DFT results

We ran r²SCAN on SnZrS$_{2}$ (#166) and found that its mean Bader charge (Zr) is 2.01 e, its mean Bader charge (Sn) is 0.40 e and its mean Bader charge (S) is -1.20 e. When PdRhZr$_{4}$ (#123) is calculated with r²SCAN, the mean Bader charge (Rh) is -1.70 e and the mean Bader charge (Pd) is -1.52 e. We ran r²SCAN on InPt$_{7}$Sb$_{2}$ (#139) and found that its mean Bader charge (Pt) is -0.45 e, its mean Bader charge (In) is 1.16 e and its mean Bader charge (Sb) is 0.99 e. When InRu$_{3}$Zr$_{2}$ (#123) is calculated with r²SCAN, the mean Bader charge (Zr) is 1.58 e, the mean Bader charge (Ru) is -1.20 e and the mean Bader charge (In) is 0.46 e. When ZnAg$_{5}$ (#189) is calculated with r²SCAN, the mean Bader charge (Ag) is -0.06 e and the mean Bader charge (Zn) is 0.32 e. We ran r²SCAN on Ga$_{2}$Pt$_{4}$NiMg (#123) and found that its mean Bader charge (Mg) is 1.64 e, its mean Bader charge (Ni) is 0.29 e, its mean Bader charge (Pt) is -0.87 e and its mean Bader charge (Ga) is 0.77 e. When Cu(O2)F2 (C2/m) is calculated with r2SCAN+rVV10, the mean Bader charge (Cu) is 1.39 e, the mean Bader charge (O) is 0.00 e and the mean Bader charge (F) is -0.69 e. We ran r2SCAN+rVV10 on C$_{13}$H$_{11}$N$_{3}$O$_{2}$Os (#2) and found that its mean Bader charge (Os) is 1.34 e, its mean Bader charge (C) is 0.34 e, its mean Bader charge (O) is -1.22 e, its mean Bader charge (N) is -1.31 e and its mean Bader charge (H) is 0.05 e. We ran r²SCAN on HfTa2Ir9 (P4/mmm) and found that its mean Bader charge (Hf) is 1.91 e, its mean Bader charge (Ta) is 1.80 e and its mean Bader charge (Ir) is -0.61 e. We ran r²SCAN on AuCuTa$_{2}$ (#25) and found that its mean Bader charge (Ta) is 0.65 e, its mean Bader charge (Cu) is -0.27 e and its mean Bader charge (Au) is -1.04 e. When RhFeTiGe (#216) is calculated with r²SCAN, the mean Bader charge (Ti) is 1.39 e, the mean Bader charge (Fe) is -0.13 e, the mean Bader charge (Rh) is -1.06 e and the mean Bader charge (Ge) is -0.20 e. We ran r²SCAN on Zn5Ga4Al (Pmmn) and found that its mean Bader charge (Zn) is -0.08 e, its mean Bader charge (Ga) is -0.13 e and its mean Bader charge (Al) is 0.92 e. When C$_{14}$H$_{16}$MgN$_{2}$O$_{12}$ (#2) is calculated with r2SCAN+rVV10, the mean Bader charge (N) is 0.38 e, the mean Bader charge (H) is 0.37 e, the mean Bader charge (Mg) is 1.79 e, the mean Bader charge (C) is 0.28 e and the mean Bader charge (O) is -1.03 e. We ran r²SCAN on Ga$_{2}$Ti$_{5}$Si$_{2}$ (#64) and found that its mean Bader charge (Ti) is 1.20 e, its mean Bader charge (Ga) is -1.33 e and its mean Bader charge (Si) is -1.68 e. We ran r2SCAN+rVV10 on WKRbS$_{4}$ (#11) and found that its mean Bader charge (Rb) is 0.85 e, its mean Bader charge (K) is 0.83 e, its mean Bader charge (W) is 1.81 e and its mean Bader charge (S) is -0.87 e. When Cr$_{2}$AlKO$_{8}$ (#164) is calculated with r²SCAN, the mean Bader charge (K) is 0.90 e, the mean Bader charge (Al) is 2.62 e, the mean Bader charge (Cr) is 2.23 e and the mean Bader charge (O) is -1.00 e.